indium gallium zinc oxide in P2/m, No. 10, point defect Pt_Ga, ordered-cation model, N↑ − N↓ equivalent to 1 μB at q = 0 and 0 μB at q = -1 | DD-r2SCAN (remark: from an extrapolated curve; such barriers missed their lab check, and real ones can be far lower) | classical activation energy for hole capture at charge -1, from the CC diagram: 0.56 eV
O on S's site in free-standing monolayer GeS (puckered) | r2SCAN+rVV10 + spin-orbit coupling (remark: an unsure charge correction; such values missed their lab check) | charge-state transition level (2-/-) referenced to the VBM: 2.31 eV | charge-state transition level (2-/-) under the CBM: -0.35 eV | (-1/-2) charge transition level relative to the vacuum level: -3.03 eV
gas-phase reaction GaHBr2 → GaBr2 + H | r2SCAN-D4//PBE0-D3(BJ) (remark: not checked against measurements) | bond strength as the dissociation enthalpy at T = 298 K: 303.8 kJ mol⁻¹
Chevrel-type CdMo₆Se₈, geometry optimized at the r²SCAN level | r2SCAN + Boltzmann transport with a constant mean free path (remark: this method missed its lab check; the bands' parts of the mean Hall coefficient nearly cancel, so unequal scattering could change even its sign) | n_H(295 K) from the magnitude of the mean Hall coefficient: 0.918 ×10²² cm⁻³ | Hall mobility per nanometre of carrier mean free path (T = 295 K): 1.50 cm2/V·s